{"formula": "BiNi3RbS2", "sg": "R-3m", "xc": "r2SCAN+rVV10", "remark": "the magnetic order is undecided", "largest atomic magnetic moment [μB]": 0.38, "μ_0M_s [T]": 0.09, "Fermi-level spin polarization magnitude [%]": 27, "energy change from FM to the most stable non-FM ordering [meV per magnetic atom]": 0.0}
{"formula": "CsMnNbSe4", "sg": "I-4", "xc": "r2SCAN", "largest atomic magnetic moment [μB]": 4.18, "μ_0M_s [T]": 0.00, "energy change from FM to the most stable non-FM ordering [meV per magnetic atom]": -4}
{"formula": "HfTa4VO3", "sg": "Pmmn", "xc": "PBE", "largest atomic magnetic moment [μB]": 0.90, "μ_0M_s [T]": 0.00, "Fermi-level spin polarization magnitude [%]": 0.0, "energy change from FM to the most stable non-FM ordering [meV per magnetic atom]": -42}
{"formula": "Rh6Gd2B", "sg": "R3m", "xc": "r2SCAN", "largest atomic magnetic moment [μB]": 7.10, "μ_0M_s [T]": 0.55, "Fermi-level spin polarization magnitude [%]": 10}
{"formula": "NiNbF6", "sg": "R-3", "xc": "PBE", "largest atomic magnetic moment [μB]": 1.33, "μ_0M_s [T]": 0.10, "Fermi-level spin polarization magnitude [%]": 100, "energy change from FM to the most stable non-FM ordering [meV per magnetic atom]": 35}
{"formula": "AlNi16Co6Sc6", "sg": "Fm-3m", "xc": "r2SCAN", "largest atomic magnetic moment [μB]": 1.80, "μ_0M_s [T]": 0.40, "Fermi-level spin polarization magnitude [%]": 32, "energy change from FM to the most stable non-FM ordering [meV per magnetic atom]": 34}
{"formula": "Nb2CsO4", "sg": "Pmm2", "xc": "r2SCAN", "largest atomic magnetic moment [μB]": 0.09, "μ_0M_s [T]": 0.03, "Fermi-level spin polarization magnitude [%]": 37, "energy change from FM to the most stable non-FM ordering [meV per magnetic atom]": 13}
{"formula": "K3NiF6 (potassium hexafluoronickelate(III))", "sg": "I4/mmm", "xc": "r2SCAN+U", "remark": "the magnetic order is undecided", "largest atomic magnetic moment [μB]": 0.89, "μ_0M_s [T]": 0.07, "energy change from FM to the most stable non-FM ordering [meV per magnetic atom]": 0.0}